DFT results

Task: estimate the PBEsol result for Ru substituting for Ni at the Σ7 (321)[-111] symmetric tilt grain boundary in CsCl-type NiAl (1.09 solute atoms per nm²) (remark: not checked against measurements).
Answer: E_seg at the most stable site vs. the same site type in bulk NiAl (negative if bound) -0.13 eV